Computed values

Calculations on CsPb₅F₁₁ (Cm, no. 8) with DFT (r2SCAN) yield a density of 6.92 g/cm³, an energy above the lowest-energy combination of other phases of 30 meV atom⁻¹ and an E_coh per atom of 4.01 eV atom⁻¹.
With RPBE, we obtain for a (110) slab of Np₂NiC₂ (I4/mmm, no. 139) an E_ads(N) from RPBE of -0.85 eV.
With DFT (r2SCAN), we obtain for a H interstitial in DyGa₃Te₄ (P2/m, no. 10) (remark: 4f moments left out) a H–host binding energy for a single guest atom of -0.97 eV, an excess volume of the cell with one added H atom over the pristine cell of -8.0 Å3 and a change in the cell's net magnetic moment due to a single hydrogen interstitial of 0.00 μB.
With DFT (r2SCAN), we obtain for Cs₅GdO₄ (P2₁, no. 4) an average volume per atom of 28.7 Å^3/atom.
With DFT (PBE), we obtain for PaB₂ (P6/mmm, no. 191) a magnetic moment per atom of 0.00 μ_B/atom.
In the lab, MgAl2O4 (Fd-3m) shows a density of 3.58 g/cm³ (293 K). With DFT (PBEsol), we obtain for MgAl₂O₄ spinel a density of 3.55 g/cm³.
Calculations on the (211) surface of antiperovskite Ba3SnO (Pm-3m) with r²SCAN+rVV10 yield a surface formation energy of 0.71 J/m².
When KCuO (KAgO type, I-4m2) is measured, the density is 3.27 g/cm³ (directly measured density). With r²SCAN+rVV10, we obtain for KCuO (I4/mmm, no. 139) a density of 3.43 g/cm³, an energy above the lowest-energy combination of other phases of -59 meV atom⁻¹ and an E_coh per atom of 3.73 eV atom⁻¹.
With DFT (PBE), we obtain for Ba2Ir (P42/mnm) a magnetic moment per atom of 0.19 μ_B/atom.
With G0W0@r²SCAN, we obtain for RbNaCO₃ (P6₃/mmc, no. 194) a minimum direct band gap Eg (G0W0 on r2SCAN) of 7.86 eV and an energy of the minimum direct gap above Eg in r²SCAN-based G₀W₀ of 0.00 eV.
With DFT (r2SCAN), we obtain for TbTh2Al6 (P6/mmm) a density of 6.32 g/cm³, an energy above the lowest-energy combination of other phases of 32 meV atom⁻¹ and a DOS at the Fermi level of 0.43 per eV per atom.
With HSE06+D3, we obtain for Sn₂OS (P4/nmm, no. 129) an energy above the lowest-energy combination of other phases of 103 meV atom⁻¹.
Calculations on PtGeAs (Pbca, no. 61) with r²SCAN+rVV10 yield a magnetic moment per atom of 0.00 μ_B/atom.
Calculations on Li₃LaI₆ (C2/m, no. 12) with r²SCAN+rVV10 yield a magnetic moment per atom of 0.00 μ_B/atom.
With VASP (PBEsol), we obtain for Ge, doped with 10^19.55 cm⁻³ Ga, grown at 900 °C a log₁₀ of the valence-band hole concentration in cm⁻³ of 19.55 and a log₁₀ solid solubility (cm⁻³) of 20.96.
With DFT (PBEsol), we obtain for FeCo₂Sn₂S₂ (C2/m, no. 12) an average volume per atom of 14.9 Å^3/atom.
Calculations on a (100) slab of ZrTiO₄ (I-4m2, no. 119) with DFT (r2SCAN) yield a surface formation energy of 0.89 J/m².
Calculations on TaON (R-3m, no. 166) with r²SCAN+D4 yield an enthalpy of formation of -1.84 eV atom⁻¹.
With DFT (r2SCAN), we obtain for YOs₂RhB₂ (Cmmm, no. 65) (treated as non-magnetic) a theoretical energy gap of 0.00 eV.
With DFT (r2SCAN), we obtain for Nb₃Ni₂₀B₆ (Fm-3m, no. 225) an average volume per atom of 10.0 Å^3/atom.
Calculations on WSe₂ with Nb impurities at 10^20.6 cm⁻³, grown at 1100 °C under conditions corresponding to 0.5 on a scale from anion-poor (0) to anion-rich (1) with VASP (PBEsol with hybrid band edges) yield a log₁₀ of the valence-band hole concentration in cm⁻³ of 20.60, a log₁₀ solid solubility (cm⁻³) of 20.86 and a dopant chemical potential relative to saturation of -0.171 eV.
With our DFT code (r²SCAN), we obtain for GaSb grown in a hydrogen ambient (10^−4 bar, 415 °C, anion share 0.55) with Zn at a doping level of 10^19.26 cm⁻³ and given a post-growth anneal at 350 °C a log₁₀ of the valence-band hole concentration in cm⁻³ of 19.26, a log₁₀ solid solubility (cm⁻³) of 20.56 and a dopant chemical potential relative to saturation of -0.585 eV.
With band alignment in G0W0 (on r²SCAN's bands), we obtain for a (010) slab of TlSbO₂ (C2/c, no. 15) a G0W0 ionization potential of 5.45 eV and an electron affinity from one-shot GW of 3.13 eV.
Calculations on NaHf4IrBi2 (I4/mcm) with DFT (r2SCAN) yield a density of 12.64 g/cm³, an E_coh per atom of 5.17 eV atom⁻¹ and a DOS at the Fermi level of 0.75 per eV per atom.
Calculations on HfBBi (Cmcm, no. 63) with a learned potential, which relaxed it where DFT didn't yield an equilibrium volume predicted by a machine-learned interatomic potential of 18.86 Å^3/atom, an energy of formation from structural optimisation using only a machine-learning force field of -0.542 eV atom⁻¹ and a ML-predicted energy above hull at the ML-relaxed geometry of 112 meV atom⁻¹.
Calculations on Hf₂BBi₂ (P-3m1, no. 164) with DFT (r2SCAN) yield a density of 10.94 g/cm³, an E_coh per atom of 5.16 eV atom⁻¹ and a DOS at the Fermi level of 0.27 per eV per atom.
With DFT (PBE), we obtain for the +1%-strained surface with H₃CO–Si(O)(O)–Si–OH dimers a combined strain and steric hindrance energy of 0.72 eV per dimer and an ionisation energy I of 4.02 eV.
With r²SCAN+rVV10, we obtain for CrB-type ThCo a density of 12.02 g/cm³, an energy above the lowest-energy combination of other phases of -57 meV atom⁻¹, an E_coh per atom of 5.88 eV atom⁻¹ and a DOS at the Fermi level of 0.63 per eV per atom.
Calculations on Ti₃SnN₂ (P6₃/mmc, no. 194) with DFT (r2SCAN) yield an enthalpy of formation of -1.40 eV atom⁻¹.
With DFT (r2SCAN), we obtain for a neutral O-site vacancy in Si₅O(AsO₄)₆ (R-3, no. 148) a change in total supercell magnetisation on introducing a vacancy of 0.00 μB.
Calculations on Na₂Ru₃Rh₃P₅ (I-4m2, no. 119) with r²SCAN+rVV10 yield an average volume per atom of 15.0 Å^3/atom.
In experiments on ThN (Fm-3m), the density is 11.9 g/cm³ and the cohesive energy is 1426 kJ/mol (heats of formation). Calculations on rock-salt ThN (Fm-3m, no. 225) with DFT (r2SCAN) yield a density of 11.83 g/cm³, an E_coh per atom of 7.09 eV atom⁻¹ and a DOS at the Fermi level of 0.51 per eV per atom.